## gaseous InH2(PH3), name: dihydrido(phosphine)indium
binary-encounter-Bethe (BEB) theory on Hartree-Fock orbitals with an ωB97M-V threshold results
remark: this method missed its lab check
peak total electron-impact ionization cross section: 10.1 Å²

## gaseous Se(NMe2)(OH), name: (dimethylamido)(hydroxo)selenium
binary-encounter-Bethe (BEB) theory on Hartree-Fock orbitals with an ωB97M-V threshold results
remark: this method missed its lab check
peak total electron-impact ionization cross section: 13.0 Å²

## gaseous RhCp(N2), name: (cyclopentadienyl)(dinitrogen)rhodium
binary-encounter-Bethe (BEB) theory on G0W0 levels//ωB97X-D3(BJ) results
remark: not checked against measurements; a ground state's spin is unsure
peak total electron-impact ionization cross section: 23.0 Å²
electron energy at the peak of the ionization cross section: 74 eV

## gaseous InMe2(NH2), name: amidodimethylindium
binary-encounter-Bethe (BEB) theory on G0W0 levels//ωB97X-D3(BJ) results
remark: this method missed its lab check
peak total electron-impact ionization cross section: 14.2 Å²

## gaseous MoO(OH), name: hydroxooxomolybdenum
binary-encounter-Bethe (BEB) theory on G0W0 levels//ωB97X-D3(BJ) results
remark: not checked against measurements
peak total electron-impact ionization cross section: 9.04 Å²
electron energy at the peak of the ionization cross section: 82 eV

## gaseous RuCpH, name: (cyclopentadienyl)hydridoruthenium
binary-encounter-Bethe (BEB) theory on G0W0 levels//ωB97X-D3(BJ) results
remark: not checked against measurements
peak total electron-impact ionization cross section: 20.0 Å²
electron energy at the peak of the ionization cross section: 70 eV

## gaseous BEt3, name: triethylborane
binary-encounter-Bethe (BEB) theory on Hartree-Fock orbitals with an ωB97M-V threshold results
remark: this method missed its lab check
peak total electron-impact ionization cross section: 18.9 Å²

## gaseous TeH(SH), name: hydrido(sulfanyl)tellurium
binary-encounter-Bethe (BEB) theory on Hartree-Fock orbitals with an ωB97M-V threshold results
remark: this method missed its lab check
peak total electron-impact ionization cross section: 9.71 Å²